Computed values

HSE06 predicts that orthorhombic SnAg2BaTe4 (#23) (remark: without spin-orbit coupling) has a calculated band gap of 0.00 eV.
HSE06+D3 gives HgZnS2 (I-42d) a calculated band gap of 1.72 eV.
G0W0 with spin-orbit coupling gives hexagonal W2TaTlSe6 (#189) a calculated band gap of 0.95 eV.
HSE06 predicts that triclinic ordered KNa4.5Li0.5AlAs3 (#1) has a calculated band gap of 1.35 eV.